Calculated properties

At the r2SCAN shifted to the HSE06 gap level, NdSb5O12 (R-3m) (remark: 4f levels left out) shows a photon energy hν at the 1 per micron onset of direct absorption of 4.93 eV, a calculated absorption onset relative to the band gap of 0.25 eV, a photon energy hν at the 10 per micron onset of direct absorption of 4.93 eV, an absorption coefficient at 589 nm from direct transitions of 0.00 per μm and an ideal solar conversion efficiency of a 0.5 micron thick PV cell without phonon-assisted absorption of 0.0 %. According to r2SCAN+rVV10 shifted to the HSE06 gap, C12H12CuN4O4 (C2/c) has a refractive index along the b axis at 589 nm of 1.74, a refractive index at 589 nm in a direction 33° from the a axis of 1.76 and a 589 nm refractive index for polarization 36° off the c-axis of 1.88. According to r2SCAN meta-GGA, Sn4ZnMg3Ba2 (P-4m2) has a magnitude of C_Q(Zn) of 2.23 MHz and a highest Zn NQR frequency of 0.668 MHz. At the r2SCAN meta-GGA level, SnGa7Sr2 (P-4m2) shows an elastic tensor component C11 of 66.7 GPa, an elastic tensor component C12 of 62.2 GPa, an elastic tensor component C13 of 31.1 GPa, an elastic tensor component C33 of 110 GPa, an elastic tensor component C44 of 41.8 GPa and an elastic tensor component C66 of 25.3 GPa. At the r2SCAN+rVV10 level, SnTeSe3 (P6_3mc) shows an abs. cross section per particle volume (small sphere in water, 400–700 nm) of 9.6 μm²/μm³ and an abs. cross section per particle volume (small sphere in water, 700–1350 nm) of 2.9 μm²/μm³. At the r2SCAN meta-GGA level, ZnPt6Hf (P4/mmm) shows a magnitude of C_Q(Zn) of 1.78 MHz and a highest Zn NQR frequency of 0.534 MHz. According to r2SCAN meta-GGA, LaPtAl4 (Cmcm) has an Al 3p electron count per atom (filled states) of 2.1 and an E_F-referenced center of mass of the occupied Al 3p partial DOS of -3.39 eV. According to r2SCAN meta-GGA, Li2LaNpO6 (R-3) has a ΔE_hull of 50 meV per atom, an atomisation energy per atom of 5.70 eV per atom, a theoretical density of 5.96 g cm⁻³ and a spin-orbit-corrected formation energy per atom of -2.897 eV per atom.